We ran HSE06 hybrid DFT on Ag18RuN6Se5O18 [P3] and found that its calculated band gap is 1.68 eV.